Simulation summary

Formula, Symmetry, System, Theory, Remark, Result, expt.
ordered SrAg2Te1.5S0.5, "Amm2, No. 38", -, BEEF-vdW, doubtful: the cell and its end members may not have kept one structure, energy of mixing from SrAg2Te2 and SrAg2S2 in the I4/mmm structure 20.97 meV/atom, -
ordered Ga0.25Al0.75P, "Pmm2, No. 25", biaxial ε∥ = -0.75% in (100) ∥ {110}_cubic, PBEsol+D3(BJ), -, onset of strong absorption (10 per μm) 3.100 eV; reflectance at 589 nm 30.09 %; refractive index at 589 nm 3.430; extinction coefficient at 589 nm 0.009; refractive index at 193 nm 0.921; extinction coefficient at 193 nm 2.668, -
orthorhombic Mo2C, -, "(110) facet, 11.1 Å thick layer", DFT-r2SCAN, -, density of states within about 0.2 eV of the Fermi level 0.560 states/eV per atom, -
zinc-blende CdS, "F-43m, No. 216", -, rVV10, -, shear modulus (Hill average) 15.60 GPa; Young's modulus (Hill average) 42.85 GPa; elastic constant C11 67.57 GPa; elastic constant C12 50.73 GPa; elastic constant C44 23.56 GPa; Poisson's ratio (Hill average) 0.373, "CdS (P63mc): Young's modulus = 45 GPa, Poisson's ratio = 0.38; CdS (hexagonal, P63mc): shear modulus = 15 GPa (polycrystal, 293 K)"
IrPd2Te6, "P-31m, No. 162", "(10-10) facet, 6.2 Å thick layer", DFT-PBEsol, -, density of states within about 0.2 eV of the Fermi level 0.719 states/eV per atom, -
TaWMo5, "I4mm, No. 107", -, DFT-HSE06, -, density of states within about 0.4 eV of the Fermi level 0.346 states/eV per atom, -
Ca6InO8, "Fm-3m, No. 225", "neutral Ca interstitial, 30-atom supercell, referenced to the pure elements", BEEF-vdW, doubtful: it includes the strain energy of another functional's geometry, formation energy -7.83 eV, -
Au6ZnCu, "P4/mmm, No. 123", -, DFT-PBEsol, -, volume 16.0 Å³/atom, -
Nb5Si2P, Fmmm, "Ge substituting for Si, 1 in 8", DFT-PBEsol, -, density of states within about 0.4 eV of the Fermi level 0.516 states/eV per atom, -
MnIrSi2, "C2/m, No. 12", -, MACE-MPA-0 (machine-learned potential), -, bulk modulus 237 GPa, -
Ta2V3Rh, "P63/mmc, No. 194", "substitutional Hf on the Ta site, 1 in every 12 substituted", optB88-vdW, doubtful: it includes the strain energy of another functional's geometry, substitution energy -0.21 eV, -
CaMnCl4, "P2/m, No. 10", "freestanding sheet, 1-layer", DFT-HSE06, -, ionization potential 7.99 eV, -